crystal  symmetry  system  method  remark  result
Ba2ScSbO6  Fm-3m  Sb vacancy, in the growth that favours it most  r2SCAN with HSE06 band edges  further charges may be stable  formation energy (charge +2, Fermi level at VBM) 3.60 eV; formation energy (charge +1, Fermi level at VBM) 5.20 eV; formation energy (charge 0, Fermi level at VBM) 6.43 eV; formation energy (charge -1, Fermi level at VBM) 8.02 eV; formation energy (charge -2, Fermi level at VBM) 10.25 eV; formation energy (charge -5, Fermi level at VBM) 16.41 eV
YScO3  P6_3cm, No. 185  F_O, 6c site (0.36, 0, 0.44), most favorable growth conditions for this defect  r2SCAN with HSE06 band edges  further charges may be stable  formation energy (charge +1, Fermi level at VBM) -4.35 eV
corundum-type Mg4Ta2O9  P-3c1  Cl on O's site, site 12g at 0.03 0.35 0.92, in the growth that favours it most  r2SCAN with HSE06 band edges  -  formation energy (charge +1, Fermi level at VBM) -1.89 eV; formation energy (charge 0, Fermi level at VBM) 3.06 eV; formation energy (charge -1, Fermi level at VBM) 8.40 eV
K3Ge(OH)S3·H2O  P-1, No. 2  Al_Ge, μi fixed by the host's decomposition phases  r2SCAN with HSE06 band edges  further charges may be stable  formation energy (charge 0, Fermi level at VBM) 2.62 eV; formation energy (charge -1, Fermi level at VBM) 4.37 eV
CaAl2O(BO3)2  R-3c, No. 167  F_O, 6a site (0, 0, 0.25), most favorable growth conditions for the defect  r2SCAN with HSE06 band edges  -  formation energy (charge +1, Fermi level at VBM) -3.13 eV; formation energy (charge 0, Fermi level at VBM) 2.56 eV; formation energy (charge -1, Fermi level at VBM) 7.50 eV
c-In2O3  -  Si_In, 8a site (0, 0, 0), most favorable growth conditions for the defect  r2SCAN with HSE06 band edges  further charges may be stable  formation energy (charge +1, Fermi level at VBM) -1.32 eV; formation energy (charge 0, Fermi level at VBM) 1.25 eV
Cu2HgSiTe2Se2  C2, No. 5  Se_Te, under the most favorable growth conditions for the defect  r2SCAN+rVV10 with HSE06 band edges  -  formation energy (charge 0, Fermi level at VBM) 0.06 eV
Mg3Si6P8  P4_332, No. 212  Vac_Si, under the most favorable growth conditions for the defect  r2SCAN with HSE06 band edges  further charges may be stable  formation energy (charge +2, Fermi level at VBM) 0.55 eV; formation energy (charge +1, Fermi level at VBM) 0.94 eV; formation energy (charge 0, Fermi level at VBM) 1.75 eV; formation energy (charge -1, Fermi level at VBM) 4.05 eV; formation energy (charge -2, Fermi level at VBM) 5.86 eV; formation energy (charge -3, Fermi level at VBM) 8.88 eV
AgBiSCl2  Cmcm  Pb on Bi's site, in the growth that favours it most  r2SCAN with HSE06 band edges  further charges may be stable  formation energy (charge -1, Fermi level at VBM) 1.12 eV
LaAgOTe  P4/nmm, No. 129  La_Ag, under the most favorable growth conditions for the defect  r2SCAN with HSE06 band edges  -  formation energy (charge +2, Fermi level at VBM) 1.40 eV; formation energy (charge +1, Fermi level at VBM) 2.72 eV; formation energy (charge 0, Fermi level at VBM) 4.30 eV; formation energy (charge -1, Fermi level at VBM) 5.95 eV; formation energy (charge -2, Fermi level at VBM) 7.66 eV; formation energy (charge -3, Fermi level at VBM) 9.72 eV
ZnBr2  I4_1/acd, No. 142  H_i, under the most favorable growth conditions for the defect  r2SCAN+rVV10 with HSE06 band edges  -  formation energy (charge +1, Fermi level at VBM) -0.22 eV; formation energy (charge 0, Fermi level at VBM) 2.89 eV; formation energy (charge -1, Fermi level at VBM) 4.87 eV
In2AlSb3  I-4m2, No. 119  Vac_Sb, 2c site (0, 0.5, 0.25), most favorable growth conditions for this defect  r2SCAN+rVV10 with HSE06 band edges  further charges may be stable  formation energy (charge +1, Fermi level at VBM) 1.84 eV; formation energy (charge 0, Fermi level at VBM) 2.16 eV; formation energy (charge -1, Fermi level at VBM) 2.35 eV; formation energy (charge -2, Fermi level at VBM) 3.26 eV; formation energy (charge -3, Fermi level at VBM) 4.16 eV
tetragonal YPO4  -  Y_i, under the most favorable growth conditions for the defect  r2SCAN with HSE06 band edges  -  formation energy (charge +3, Fermi level at VBM) -5.41 eV; formation energy (charge +2, Fermi level at VBM) -1.26 eV; formation energy (charge +1, Fermi level at VBM) 2.60 eV; formation energy (charge 0, Fermi level at VBM) 8.23 eV; formation energy (charge -1, Fermi level at VBM) 13.17 eV; formation energy (charge -2, Fermi level at VBM) 20.18 eV
Ga3Al2P3S3  Pmm2, No. 25  Ga_Al, under the most favorable growth conditions for the defect  r2SCAN with HSE06 band edges  -  formation energy (charge +1, Fermi level at VBM) -0.29 eV; formation energy (charge 0, Fermi level at VBM) -0.10 eV; formation energy (charge -1, Fermi level at VBM) 3.28 eV; formation energy (charge -2, Fermi level at VBM) 5.86 eV
ordered Mg0.2Cd0.8Se  I-4, No. 82  Li_Cd, under the most favorable growth conditions for the defect  r2SCAN+rVV10 with HSE06 band edges  -  formation energy (charge +1, Fermi level at VBM) 1.08 eV; formation energy (charge 0, Fermi level at VBM) 1.10 eV; formation energy (charge -1, Fermi level at VBM) 1.39 eV
ordered Mg0.25Zn0.75O  Pmn2_1, No. 31  Li_Zn, 4b site (0.25, 0.33, 0.5), under growth conditions most favorable to the defect  r2SCAN with HSE06 band edges  further charges may be stable  formation energy (charge +1, Fermi level at VBM) 2.40 eV; formation energy (charge 0, Fermi level at VBM) 1.63 eV; formation energy (charge -1, Fermi level at VBM) 2.44 eV